First-principles data

BiNbSe (C2/m) was studied in r2SCAN, where its unscreened free-carrier plasma energy ħω_p equals 3.46 eV, its minimum Drude plasma frequency over polarization directions equals 1.96 eV, its lowest plasmon energy equals 18.69 eV, its absorptance averaged over the solar spectrum in the opaque limit equals 51 %, its daylight transmittance of a 10 nm film equals 24 % and its hyperbolic bandwidth equals 0.11 eV.
Ru4V3Ta (R-3m, #166) was studied in r2SCAN, where its unscreened free-carrier plasma energy ħω_p equals 4.00 eV, its minimum Drude plasma frequency over polarization directions equals 3.36 eV, its lowest plasmon energy equals 10.73 eV, its absorptance averaged over the solar spectrum in the opaque limit equals 38 %, its daylight transmittance of a 10 nm film equals 12 % and its hyperbolic bandwidth equals 0.00 eV.
Within r2SCAN, Sn5Ga2Ca4 (P2/m, #10) is found to have an unscreened free-carrier plasma energy ħω_p of 3.35 eV, a minimum Drude plasma frequency over polarization directions of 3.06 eV, a lowest plasmon energy of 12.23 eV, a localised surface plasmon Q factor (−ε_1/ε_2) for 633 nm light of 0.01, an absorptance averaged over the solar spectrum in the opaque limit of 46 % and a daylight transmittance of a 10 nm film of 23 %.
GaZr2P (Cmcm, #63) was studied in r2SCAN, where its unscreened free-carrier plasma energy ħω_p equals 3.49 eV, its minimum Drude plasma frequency over polarization directions equals 3.08 eV, its lowest plasmon energy equals 17.63 eV, its absorptance averaged over the solar spectrum in the opaque limit equals 48 %, its daylight transmittance of a 10 nm film equals 28 % and its hyperbolic bandwidth equals 0.00 eV.
Sr4InSi3 (Pmm2) was studied in r2SCAN, where its unscreened free-carrier plasma energy ħω_p equals 2.19 eV, its minimum Drude plasma frequency over polarization directions equals 0.40 eV, its lowest plasmon energy equals 11.70 eV, its absorptance averaged over the solar spectrum in the opaque limit equals 60 %, its daylight transmittance of a 10 nm film equals 32 % and its hyperbolic bandwidth equals 0.18 eV.
Within r2SCAN, MoNi6Cu (P4/mmm) is found to have an unscreened free-carrier plasma energy ħω_p of 2.79 eV, a minimum Drude plasma frequency over polarization directions of 2.16 eV, a localised surface plasmon Q factor (−ε_1/ε_2) for 633 nm light of 0.34, an absorptance averaged over the solar spectrum in the opaque limit of 30 %, a daylight transmittance of a 10 nm film of 11 % and a hyperbolic bandwidth of 0.00 eV.
SnAl4Au3Ba2 (P-4m2, #115) was studied in r2SCAN, where its unscreened free-carrier plasma energy ħω_p equals 4.16 eV, its minimum Drude plasma frequency over polarization directions equals 2.80 eV, its lowest plasmon energy equals 11.61 eV, its localised surface plasmon Q factor (−ε_1/ε_2) for 633 nm light equals 0.32, its absorptance averaged over the solar spectrum in the opaque limit equals 39 % and its daylight transmittance of a 10 nm film equals 29 %.
GaInCa2 (Fm-3m, #225) was studied in r2SCAN, where its unscreened free-carrier plasma energy ħω_p equals 6.37 eV, its lowest plasmon energy equals 11.19 eV, its localised surface plasmon Q factor (−ε_1/ε_2) for 633 nm light equals 1.2, its absorptance averaged over the solar spectrum in the opaque limit equals 31 %, its daylight transmittance of a 10 nm film equals 42 % and its average interband dielectric loss factor ε″ over the 800–2500 nm band equals 13.
Ir6WMg5 (Immm, #71) was studied in r2SCAN, where its unscreened free-carrier plasma energy ħω_p equals 4.91 eV, its minimum Drude plasma frequency over polarization directions equals 4.36 eV, its lowest plasmon energy equals 18.81 eV, its absorptance averaged over the solar spectrum in the opaque limit equals 42 %, its daylight transmittance of a 10 nm film equals 20 % and its hyperbolic bandwidth equals 0.00 eV.
SrAg2GaAl (P4/nmm) was studied in r2SCAN, where its unscreened free-carrier plasma energy ħω_p equals 5.61 eV, its minimum Drude plasma frequency over polarization directions equals 4.49 eV, its lowest plasmon energy equals 10.37 eV, its localised surface plasmon Q factor (−ε_1/ε_2) for 633 nm light equals 1.4, its absorptance averaged over the solar spectrum in the opaque limit equals 24 % and its daylight transmittance of a 10 nm film equals 37 %.
Within r2SCAN, Y3Mg2Pd4 (C2/m) is found to have an unscreened free-carrier plasma energy ħω_p of 3.52 eV, a minimum Drude plasma frequency over polarization directions of 2.52 eV, a lowest plasmon energy of 9.26 eV, a localised surface plasmon Q factor (−ε_1/ε_2) for 633 nm light of 0.48, an absorptance averaged over the solar spectrum in the opaque limit of 38 % and a daylight transmittance of a 10 nm film of 39 %.
Within r2SCAN, Nb3Se4 (P63/m) is found to have an unscreened free-carrier plasma energy ħω_p of 1.69 eV, a minimum Drude plasma frequency over polarization directions of 0.55 eV, a lowest plasmon energy of 20.83 eV, an absorptance averaged over the solar spectrum in the opaque limit of 60 %, a daylight transmittance of a 10 nm film of 29 % and a hyperbolic bandwidth of 0.09 eV.
Au5CuMg2 (Pbam, #55) was studied in r2SCAN, where its unscreened free-carrier plasma energy ħω_p equals 7.17 eV, its minimum Drude plasma frequency over polarization directions equals 7.07 eV, its localised surface plasmon Q factor (−ε_1/ε_2) for 633 nm light equals 1.4, its absorptance averaged over the solar spectrum in the opaque limit equals 21 %, its daylight transmittance of a 10 nm film equals 37 % and its hyperbolic bandwidth equals 0.00 eV.
Pd2Te (I4/mmm) was studied in r2SCAN, where its unscreened free-carrier plasma energy ħω_p equals 6.73 eV, its minimum Drude plasma frequency over polarization directions equals 6.55 eV, its lowest plasmon energy equals 15.59 eV, its localised surface plasmon Q factor (−ε_1/ε_2) for 633 nm light equals 0.10, its absorptance averaged over the solar spectrum in the opaque limit equals 37 % and its daylight transmittance of a 10 nm film equals 24 %.
Within r2SCAN, AuPt2Hf (P4/mmm, #123) is found to have an unscreened free-carrier plasma energy ħω_p of 5.00 eV, a minimum Drude plasma frequency over polarization directions of 3.72 eV, an interband absorption onset energy of 0.45 eV, an absorptance averaged over the solar spectrum in the opaque limit of 50 %, a daylight transmittance of a 10 nm film of 19 % and a hyperbolic bandwidth of 0.00 eV.
Ga3NiLa2 (Cm, #8) was studied in r2SCAN, where its unscreened free-carrier plasma energy ħω_p equals 2.95 eV, its minimum Drude plasma frequency over polarization directions equals 2.79 eV, its lowest plasmon energy equals 13.12 eV, its absorptance averaged over the solar spectrum in the opaque limit equals 44 %, its daylight transmittance of a 10 nm film equals 20 % and its hyperbolic bandwidth equals 0.00 eV.
Within r2SCAN, ZnPt6Mg (P4/mmm, #123) is found to have an unscreened free-carrier plasma energy ħω_p of 6.10 eV, a minimum Drude plasma frequency over polarization directions of 6.04 eV, a localised surface plasmon Q factor (−ε_1/ε_2) for 633 nm light of 0.28, an absorptance averaged over the solar spectrum in the opaque limit of 31 %, a daylight transmittance of a 10 nm film of 16 % and a hyperbolic bandwidth of 0.00 eV.
Within r2SCAN, Mn3MoN (Pm-3m, #221) is found to have an unscreened free-carrier plasma energy ħω_p of 2.92 eV, a lowest plasmon energy of 13.16 eV, a localised surface plasmon Q factor (−ε_1/ε_2) for 633 nm light of 0.06, an absorptance averaged over the solar spectrum in the opaque limit of 39 %, a daylight transmittance of a 10 nm film of 20 % and an average interband dielectric loss factor ε″ over the 800–2500 nm band of 54.
Within r2SCAN, Ru2SrAs2 (I4/mmm, #139) is found to have an unscreened free-carrier plasma energy ħω_p of 3.44 eV, a minimum Drude plasma frequency over polarization directions of 3.28 eV, a lowest plasmon energy of 17.71 eV, an absorptance averaged over the solar spectrum in the opaque limit of 54 %, a daylight transmittance of a 10 nm film of 30 % and a hyperbolic bandwidth of 0.00 eV.
Within r2SCAN, RhRuTiHf (P4mm, #99) is found to have an unscreened free-carrier plasma energy ħω_p of 4.90 eV, a minimum Drude plasma frequency over polarization directions of 4.42 eV, a lowest plasmon energy of 12.97 eV, an absorptance averaged over the solar spectrum in the opaque limit of 45 %, a daylight transmittance of a 10 nm film of 24 % and a hyperbolic bandwidth of 0.00 eV.
Within r2SCAN, Y4Ni2Zn3 (P2/m) is found to have an unscreened free-carrier plasma energy ħω_p of 3.56 eV, a minimum Drude plasma frequency over polarization directions of 2.83 eV, a lowest plasmon energy of 13.17 eV, a localised surface plasmon Q factor (−ε_1/ε_2) for 633 nm light of 0.20, an absorptance averaged over the solar spectrum in the opaque limit of 40 % and a daylight transmittance of a 10 nm film of 30 %.
Ir3Te4Se2 (C2/m, #12) was studied in r2SCAN, where its unscreened free-carrier plasma energy ħω_p equals 2.16 eV, its minimum Drude plasma frequency over polarization directions equals 1.66 eV, its lowest plasmon energy equals 20.26 eV, its absorptance averaged over the solar spectrum in the opaque limit equals 52 %, its daylight transmittance of a 10 nm film equals 21 % and its hyperbolic bandwidth equals 0.01 eV.
GaZn3Pt12 (P4/mmm, #123) was studied in r2SCAN, where its unscreened free-carrier plasma energy ħω_p equals 5.15 eV, its minimum Drude plasma frequency over polarization directions equals 4.48 eV, its absorptance averaged over the solar spectrum in the opaque limit equals 34 %, its daylight transmittance of a 10 nm film equals 14 %, its hyperbolic bandwidth equals 0.00 eV and its average interband dielectric loss factor ε″ over the 800–2500 nm band equals 36.
BiSn3Mg4Ba2 (P-4m2, #115) was studied in r2SCAN, where its unscreened free-carrier plasma energy ħω_p equals 4.07 eV, its minimum Drude plasma frequency over polarization directions equals 0.36 eV, its lowest plasmon energy equals 10.97 eV, its absorptance averaged over the solar spectrum in the opaque limit equals 49 %, its daylight transmittance of a 10 nm film equals 21 % and its hyperbolic bandwidth equals 0.81 eV.